Q: What does r2SCAN+SOC give for a neutral antimony-on-gold antisite (next to 5 In and 3 Sb) in Sn3In3Au4Sb2 (Cm, monoclinic) (36-atom simulation cell)?
A: The near-Fermi-level density of states (DOS, window half-width ≈ 0.4 eV) is 0.387 states/eV per atom.